Calculated properties

r2SCAN gives TiTa5Ru6 (Immm) an optical absorption per unit volume of a small spherical particle in water between 400 and 700 nm of 8.0 μm²/μm³ and an optical absorption per unit volume of a small spherical particle in water between 700 and 1350 nm of 3.9 μm²/μm³.
r2SCAN predicts that Ca4Zn3Ga (R-3m) has an optical absorption per unit volume of a small spherical particle in water between 400 and 700 nm of 28 μm²/μm³ and an optical absorption per unit volume of a small spherical particle in water between 700 and 1350 nm of 7.8 μm²/μm³.